{"compound": "Hf2VFe3 (0001) surface", "space_group": "R-3m, #166", "system": "terminated by 3 Fe, with Hf beneath and, on the other side, Hf-terminated, with V beneath", "method": "DFT-r2SCAN", "mean specific surface energy [J m-2]": 2.61, "half the trace of the mean surface stress tensor (tensile positive) [N/m]": 0.7}
{"compound": "Ag2CuSnSe4", "space_group": "I-4", "system": "(110) surface, ending in AgCuSe2 over Se and, on the other side, ending in Se over AgSn", "method": "r2SCAN+rVV10", "mean specific surface energy [J m-2]": 0.52, "half the trace of the mean surface stress tensor (tensile positive) [N/m]": 0.3}
{"compound": "MgPd2Cu (100) surface", "space_group": "Fm-3m, #225", "system": "terminated by 2 Pd, with MgCu beneath and, on the other side, MgCu-terminated, with 2 Pd beneath", "method": "DFT-r2SCAN", "mean specific surface energy [J m-2]": 1.67, "half the trace of the mean surface stress tensor (tensile positive) [N/m]": 1.4}
{"compound": "La3FeSiS7 (10-11) surface", "space_group": "P6_3, #173", "system": "terminated by half a layer of S, with LaS beneath", "method": "DFT-r2SCAN", "mean specific surface energy [J m-2]": 0.68, "half the trace of the mean surface stress tensor (tensile positive) [N/m]": 0.2}
{"compound": "LiCaUF8", "space_group": "I-4", "system": "(101) surface, ending in F over F and CaF and, on the other side, ending in Li over F", "method": "r2SCAN+U", "mean specific surface energy [J m-2]": 0.35, "half the trace of the mean surface stress tensor (tensile positive) [N/m]": -0.4}
{"compound": "Ca4Rh3H12 (110) surface", "space_group": "Im-3m, #229", "system": "terminated by half a layer of H, with 2 H and Ca2Rh2H2 beneath and, on the other side, terminated by half a layer of H, with Ca2RhH2 beneath", "method": "DFT-r2SCAN", "mean specific surface energy [J m-2]": 0.89, "half the trace of the mean surface stress tensor (tensile positive) [N/m]": 1.3}
{"compound": "Sc6Ru7Al16 (100) surface", "space_group": "Fm-3m, #225", "system": "terminated by 4 Al, with Sc beneath and, on the other side, terminated by 4 Al, with Sc4Ru3 beneath", "method": "DFT-r2SCAN", "mean specific surface energy [J m-2]": 1.91, "half the trace of the mean surface stress tensor (tensile positive) [N/m]": 1.2}
{"compound": "MgCd4Te5 (01-120) surface", "space_group": "R3m, #160", "system": "MgCd4Te5-terminated, with MgCd4Te5 beneath", "method": "r2SCAN+rVV10", "mean specific surface energy [J m-2]": 0.39, "half the trace of the mean surface stress tensor (tensile positive) [N/m]": 0.2}
{"compound": "Ba3IrO6 (11-1) surface", "space_group": "C2/m, #12", "system": "O-terminated, with Ba beneath and, on the other side, O-terminated, with BaIrO2 beneath", "method": "DFT-r2SCAN", "mean specific surface energy [J m-2]": 0.80, "half the trace of the mean surface stress tensor (tensile positive) [N/m]": 0.5}
{"compound": "monoclinic double perovskite Sr2InNbO6 (001) surface", "system": "terminated by 2 O, with InNb beneath and, on the other side, O-terminated, with 2 Sr beneath", "method": "DFT-r2SCAN", "mean specific surface energy [J m-2]": 1.21, "ESS − EV (filled surface states) [eV]": 0.64, "half the trace of the mean surface stress tensor (tensile positive) [N/m]": 1.4}
{"compound": "BaSr3Ti4O12 (100) surface", "space_group": "I4mm, #107", "system": "Ti4O8-terminated, with BaSr3O4 beneath and, on the other side, BaSr3O4-terminated, with Ti4O8 beneath", "method": "DFT-r2SCAN", "mean specific surface energy [J m-2]": 1.20, "ESS − EV (filled surface states) [eV]": 0.93, "half the trace of the mean surface stress tensor (tensile positive) [N/m]": 2.0}
{"compound": "Ce3BeCrS7 (10-10) surface", "space_group": "P6_3, #173", "system": "terminated by half a layer of Cr, with S, S and CeS beneath and, on the other side, terminated by half a layer of Cr, with S, S and S beneath", "method": "DFT-r2SCAN", "mean specific surface energy [J m-2]": 0.98, "half the trace of the mean surface stress tensor (tensile positive) [N/m]": 0.3}
{"compound": "MgV6O15 (201) surface", "space_group": "Cm, #8", "system": "MgO-terminated, with O beneath and, on the other side, O-terminated, with V beneath", "method": "DFT-r2SCAN", "mean specific surface energy [J m-2]": 0.37, "half the trace of the mean surface stress tensor (tensile positive) [N/m]": 0.3}
{"compound": "Sm2Co7B3 (10-10) surface", "space_group": "P6/mmm, #191", "system": "Sm4Co4-terminated, with CoB3 beneath and, on the other side, CoB3-terminated, with 8 Co beneath", "method": "DFT-r2SCAN", "mean specific surface energy [J m-2]": 2.29, "half the trace of the mean surface stress tensor (tensile positive) [N/m]": 1.5}
{"compound": "LaFeN2 (0001) surface", "space_group": "P3_121, #152", "system": "terminated by half a layer of La, with N beneath", "method": "DFT-r2SCAN", "mean specific surface energy [J m-2]": 1.57, "ESS − EV (filled surface states) [eV]": 0.38, "unoccupied surface-state depth (Ec − Ess) [eV]": 0.55, "half the trace of the mean surface stress tensor (tensile positive) [N/m]": 0.6}
{"compound": "Fe2Si (11-21) surface", "space_group": "P-62m, #189", "system": "terminated by 2 Si, with 2 Fe beneath and, on the other side, FeSi-terminated, with 3 Fe beneath", "method": "DFT-r2SCAN", "mean specific surface energy [J m-2]": 1.86, "half the trace of the mean surface stress tensor (tensile positive) [N/m]": 1.6}
{"compound": "Ti2P (0001) surface", "space_group": "P-62m, #189", "system": "Ti3P2-terminated, with Ti3P beneath and, on the other side, Ti3P-terminated, with Ti3P2 beneath", "method": "DFT-r2SCAN", "mean specific surface energy [J m-2]": 2.16, "half the trace of the mean surface stress tensor (tensile positive) [N/m]": 1.9}
{"compound": "La2Au4Zn3Al", "space_group": "P-4m2", "system": "(100) surface, ending in LaAu2ZnAl over LaAu2Zn2 and, on the other side, ending in LaAu2Zn2 over LaAu2ZnAl", "method": "DFT-r2SCAN", "mean specific surface energy [J m-2]": 1.08, "half the trace of the mean surface stress tensor (tensile positive) [N/m]": 0.9}
{"compound": "Ag3TiSe4", "space_group": "P-43m", "system": "(100) surface, ending in Ag over 2 Se and, on the other side, ending in 2 Se over Ag2Ti", "method": "r2SCAN+rVV10", "mean specific surface energy [J m-2]": 0.42, "half the trace of the mean surface stress tensor (tensile positive) [N/m]": 0.1}
{"compound": "LaAu3Si (101) surface", "space_group": "I4mm, #107", "system": "terminated by half a layer of La, with Au beneath", "method": "DFT-r2SCAN", "mean specific surface energy [J m-2]": 1.07, "half the trace of the mean surface stress tensor (tensile positive) [N/m]": 1.0}
{"compound": "La4AsS3", "space_group": "I4/mmm", "system": "(101) surface, ending in LaS over LaS and LaAs and, on the other side, ending in LaS over LaAs", "method": "r2SCAN+rVV10", "mean specific surface energy [J m-2]": 1.11, "half the trace of the mean surface stress tensor (tensile positive) [N/m]": 0.8}
{"compound": "PuCu2Si2 (101) surface", "space_group": "I4/mmm, #139", "system": "Cu-terminated, with Si beneath and, on the other side, Pu-terminated, with Cu beneath", "method": "DFT-r2SCAN", "mean specific surface energy [J m-2]": 1.73, "half the trace of the mean surface stress tensor (tensile positive) [N/m]": 0.5}
{"compound": "Hf2Ta2Al3 (10-10) surface", "space_group": "P6/mmm, #191", "system": "Hf-terminated, with 2 Al beneath and, on the other side, Ta2Al-terminated, with Hf beneath", "method": "DFT-r2SCAN", "mean specific surface energy [J m-2]": 2.24, "half the trace of the mean surface stress tensor (tensile positive) [N/m]": 2.1}
{"compound": "Hg4Te3S (001) surface", "space_group": "P-4m2, #115", "system": "terminated by half a layer of Hg, with Te, Hg and S beneath and, on the other side, terminated by half a layer of Hg, with Te, Hg, Te, Hg and S beneath", "method": "r2SCAN+rVV10", "mean specific surface energy [J m-2]": 0.23, "half the trace of the mean surface stress tensor (tensile positive) [N/m]": 0.3}
{"compound": "MoRu7 (10-11) surface", "space_group": "P-6m2, #187", "system": "MoRu-terminated, with 2 Ru beneath and, on the other side, terminated by 2 Ru, with 2 Ru and 2 Ru beneath", "method": "DFT-r2SCAN", "mean specific surface energy [J m-2]": 3.29, "half the trace of the mean surface stress tensor (tensile positive) [N/m]": 3.0}
{"compound": "Cu2HgSnTe3S (110) surface", "space_group": "Cm, #8", "system": "Te-terminated, with Cu beneath and, on the other side, Hg-terminated, with Te beneath", "method": "r2SCAN+rVV10", "mean specific surface energy [J m-2]": 0.53, "half the trace of the mean surface stress tensor (tensile positive) [N/m]": 0.7}
{"compound": "ScCu2", "space_group": "I4/mmm", "system": "(101) surface, ending in half a plane of Cu over Sc and, on the other side, ending in half a plane of Cu over Cu", "method": "DFT-r2SCAN", "mean specific surface energy [J m-2]": 1.90, "half the trace of the mean surface stress tensor (tensile positive) [N/m]": 0.9}
{"compound": "NbPt3 (010) surface", "space_group": "Pmmn, #59", "system": "NbPt-terminated, with 2 Pt beneath and, on the other side, terminated by 2 Pt, with NbPt beneath", "method": "DFT-r2SCAN", "mean specific surface energy [J m-2]": 2.45, "half the trace of the mean surface stress tensor (tensile positive) [N/m]": 1.9}
{"compound": "Ba3MnSn2O9 (0001) surface", "space_group": "P-3m1, #164", "system": "BaO3-terminated, with Mn beneath and, on the other side, Sn-terminated, with BaO3 beneath", "method": "r2SCAN+U", "mean specific surface energy [J m-2]": 1.65, "ESS − EV (filled surface states) [eV]": 0.19, "unoccupied surface-state depth (Ec − Ess) [eV]": 0.27, "half the trace of the mean surface stress tensor (tensile positive) [N/m]": -0.4}
{"compound": "Ba19In9N9 (001) surface", "space_group": "C2/m, #12", "system": "terminated by 2 Ba, with BaIn beneath and, on the other side, BaN2-terminated, with In beneath", "method": "r2SCAN+rVV10", "mean specific surface energy [J m-2]": 0.70, "half the trace of the mean surface stress tensor (tensile positive) [N/m]": -0.2}
{"compound": "VAl10 (110) surface", "space_group": "Fd-3m, #227", "system": "terminated by 2 Al, with 2 Al (out of 5 Al) and VAl5 beneath and, on the other side, terminated by 3 Al (out of 5 Al), with VAl beneath", "method": "DFT-r2SCAN", "mean specific surface energy [J m-2]": 1.27, "half the trace of the mean surface stress tensor (tensile positive) [N/m]": 2.0}
{"compound": "MnGa2TeSe3 (001) surface", "space_group": "P1, #1", "system": "terminated by half a layer of Ga, with 2 Se beneath and, on the other side, terminated by half a layer of Ga, with Te beneath", "method": "r2SCAN+rVV10", "mean specific surface energy [J m-2]": 0.78, "half the trace of the mean surface stress tensor (tensile positive) [N/m]": 0.7}